DFT results

Formula; Space group; System; Method; Remark; Result
Os2Sb2TeS; No. 2; -3.6% uniaxial strain along [010]; HSEsol; -; calculated band gap 1.23 eV
Sn3Se4Te2; No. 156; on the lattice of Mo3Se4Te2; r²SCAN+D3(BJ); -; electronic density of states near the Fermi level (within about 0.2 eV) 0.518 states/eV per atom
Zn5Ag; No. 65; -; PBEsol; -; V/N 14.4 Å3/atom
Pt2In; P63/mmc; on the lattice of Ni2In; r²SCAN; -; electronic density of states near the Fermi level (within about 0.2 eV) 0.234 states/eV per atom
ZnCs2Si; No. 63; -2% biaxial strain in the (001) plane; HSE06; -; "lattice constant a 11.42 angstrom; unit-cell parameter b 7.840 angstrom; length of lattice vector c 6.792 angstrom; mass density 3.924 g/cm3; average distance from each atom to its closest neighbor 3.062 angstrom; shortest Cs nearest-neighbour distance 3.754 angstrom"
CdAg2GeS2Se2; No. 42; -; HSE06; -; heat of formation -0.41 eV atom⁻¹
Ni3Fe4Pt; No. 5; -; PBEsol; -; total magnetic moment per atom 1.59 μB per atom
Pb2Co2Ca; No. 139; -; HISS+SOC; doubtful: the cells may be in different spin or electronic states, so their differences needn't come from the stated change; V/N 23.3 Å3/atom
SrPdF6; R-3; -; HSE06; -; V/N 16.7 Å3/atom
Hf2IrGa3; R-3m; -; r²SCAN+SOC; -; calculated band gap 0.00 eV
InHg2CuS4; No. 8; -3.6% biaxial strain in the (100) plane, other dimensions held; r²SCAN; doubtful: the gap is so narrow that the bands may be crossed or inverted; calculated band gap 0.03 eV
PbCuNi2; No. 59; -; PET-OMat-S (machine-learned potential); without LO-TO splitting; top zone-centre optical mode 230 1/cm
MgLi4P2; No. 166; -; MACE-MPA-0 (machine-learned potential); without LO-TO splitting; top zone-centre optical mode 460 1/cm
Ir2V3; No. 123; -; r²SCAN; -; V/N 13.6 Å3/atom
GaP5; Cc; at 6 GPa; r²SCAN+D3(BJ); -; electronic density of states near the Fermi level (within about 0.4 eV) 0.220 states/eV per atom
C4H4As8; No. 14; -; PBEsol; -; V/N 17.8 Å3/atom
ScYSe; No. 129; -; LAK; -; electronic density of states near the Fermi level (within about 0.2 eV) 0.724 states/eV per atom
Al5GaP4As2; No. 8; -; LDA; -; mh* (harmonic average over directions) 0.342 m_e
Pt2SnZrSe8; No. 1; -; PBE0; doubtful: it includes the strain energy of another functional's geometry; total energy with respect to the P2/m-ordered phase -18.61 meV/atom
C4H12Br6O4Ta2; No. 2; -1.5% biaxial strain in the (001) plane; rVV10; -; "E_strained − E_unstrained 0.727 meV/atom; average in-plane stress (tensile positive) -0.551 GPa"
SnIn3Ag8; No. 160; +3% uniaxial strain along [0001]; TASK; doubtful; electronic density of states near the Fermi level (within about 0.4 eV) 0.321 states/eV per atom
Ir6CrTa; No. 123; -; LDA; -; heat of formation -0.40 eV atom⁻¹
V2TeSe6; C2/m; -; HSE06; -; largest atomic spin magnetic moment 1.707 Bohr magnetons
LuScNb2Si2; P21/m; -; HSE06; -; calculated band gap 0.00 eV
PbCd2ZnSe4; Cm; -; rSCAN; -; calculated band gap 0.54 eV
BiAgCuF8; No. 8; -0.75% uniaxial strain along [100]; HSE06; -; total magnetic moment per atom 0.09 μB per atom
Pd4PtFeMn4; No. 99; on the lattice of Mn4FePtNi4; HISS; -; total magnetic moment per atom 2.22 μB per atom
Pt7Zr4Ge6; No. 229; -; r²SCAN; -; heat of formation -0.76 eV atom⁻¹
ScCa3NSb2; No. 71; +1% uniaxial strain along [010], other dimensions held; HSE06; -; "average distance from each atom to its closest neighbor 2.616 angstrom; shortest Ca nearest-neighbour distance 2.382 angstrom; first-shell Ca bond distance (max.) 2.574 angstrom"
Hf3SSe5; No. 157; -; vdW-DF2; -; K0 29 GPa
InAl4P4N; Imm2; -; SevenNet-l3i5 (machine-learned potential); without LO-TO splitting; top zone-centre optical mode 455 1/cm
Sn2SeSO10; No. 5; at 6 GPa; HSE06; -; "lattice constant a 6.786 angstrom; unit-cell parameter b 8.251 angstrom; length of lattice vector c 6.986 angstrom; mass density 4.725 g/cm3; average distance from each atom to its closest neighbor 1.648 angstrom; shortest O nearest-neighbour distance 1.459 angstrom"